{"formula": "Y8Sc18GaN27", "sg": "P3m1, no. 156", "xc": "r²SCANh", "calculated density [g/cm³]": 4.93, "E_hull (compound itself excluded from the hull) [meV/atom]": 83}
{"formula": "Bi4O4Se3", "sg": "Amm2, no. 38", "case": "point defect Ta_Bi", "xc": "the study of a defect (r²SCAN, against HSE06's band edges)", "ΔHf of the defect at EF = E_VBM + Eg/2 in its most favorable growth limit [eV]": 3.28}